First-principles data

r²SCAN gives hexagonal TaN (tantalum nitride) [P-6m2] (WC structure, strained along the (11-20) normal, in-plane lattice vectors fixed) a Ta-N bond length (most elongated bond of this type) under a tensile strain of 33% of 2.604 angstrom.